DFT results

According to r2SCAN+D3(BJ), monoclinic LiBi2NbO6 (space group P21/c) has an average electron effective mass of 0.70 mₑ. At the DFT (PBEsol) level, rhombohedral B5AlN4As2 (space group R3) shows a formation energy of -0.46 eV atom⁻¹. According to PET-OMAD-S (machine-learned potential), Cs2TlBr3 (space group Immm) has a formation energy of -1.54 eV atom⁻¹. At the HSE06 hybrid DFT level, hexagonal ScCdGa (space group P-6m2) (on the lattice of ScAgGa) shows a N(E) within ~0.2 eV of EF of 0.382 states/eV per atom and an average band velocity magnitude at EF of 8.290 10⁵ m/s. According to PET-MAD-S 1.6 (machine-learned potential), wurtzite GaSb (space group P63mc) has a volume of 28.9 Å³/atom. According to r2SCAN+rVV10, monoclinic MgHgS2 (space group P21/m) has an average electron effective mass of 0.23 mₑ. According to HSE06 hybrid DFT, cubic Ba2MnMoO6 (space group Fm-3m) (remark: doubtful: the result may owe much to the strain of another method's geometry) has a computed electronic band gap of 0.47 eV. At the DFT (PBEsol) level, tetragonal MnH2 (space group I4/mmm) (remark: not the ground state) shows a theoretical density of 5.572 g cm⁻³, a mean nearest-neighbor separation of 1.767 Å, an a-axis lattice constant of 2.900 Å, a c of 4.038 Å and an average H-site bond length (3 nearest neighbors) of 1.767 Å. According to r2SCAN+D3(BJ), CH3N3O2Se (space group P-1) (at 2 GPa) has a volume of 10.6 Å³/atom. According to LAK, RbKCuP (space group P21/m) (remark: doubtful: it includes the strain energy of another functional's geometry) has a formation energy of -0.45 eV atom⁻¹. According to DFT (PBEsol), tetragonal CaCu4Sb2 (space group P42/mnm) has a N(E) within ~0.4 eV of EF of 0.274 states/eV per atom. According to PET-OMAD-S (machine-learned potential), hexagonal LaPdP (space group P63/mmc) has a volume of 20.4 Å³/atom.